Simulation summary

We ran RPBE + transition-state theory with r2SCAN vibrations on vanadium disilicide (space group P6$_2$22, no. 180) (stoichiometric crystal) (remark: the same calculation in r2SCAN missed its lab check on diffusion in compounds; leaves out a mechanism that could be faster; a lower path may exist) and found that its activation energy for net-transport (non-tracer) diffusion of V in the basal plane at 300 °C is 6.44 eV, its lg(D$_{⊥c}$/(cm²/s)) of V, net-transport non-tracer diffusivity, T = 100 °C is -85.5, its lg(D$_{⊥c}$/(cm²/s)) of V, net-transport non-tracer diffusivity, T = 300 °C is -55.2 and its lg(D$_{⊥c}$/(cm²/s)) of V, net-transport non-tracer diffusivity, T = 400 °C is -46.8.
We ran RPBE + transition-state theory with r2SCAN vibrations on vanadium trialuminide (space group I4/mmm, no. 139) (0.2 at.% excess V, D022 structure) (remark: the same calculation in r2SCAN missed its lab check on diffusion in compounds; uses lower magnetic states in which it wasn't relaxed; a lower path may exist) and found that its local Arrhenius slope −k$_B$ ∂ln D/∂(1/T) at 300 °C for net-transport, non-tracer D of V along c is 2.31 eV, its base-10 logarithm of the net-transport diffusion coefficient of vanadium along [001], as distinct from its tracer value, in cm²/s at 100 °C is -34.6, its base-10 logarithm of the net-transport diffusion coefficient of vanadium along [001], as distinct from its tracer value, in cm²/s at 300 °C is -23.7 and its base-10 logarithm of the net-transport diffusion coefficient of vanadium along [001], as distinct from its tracer value, in cm²/s at 400 °C is -20.7.